| formula | case | functional | remark | areal Bader charge density of the bottom V [e/nm²] | σ_Bader(Rh, top) [e/nm²] |
|---|---|---|---|---|---|
| the bcc V(110) / fcc Rh(111) junction | listed from the bottom up, strained by up to 2.5%, close-packed rows parallel | r2SCAN | an idealized interface | 6.8 | -6.8 |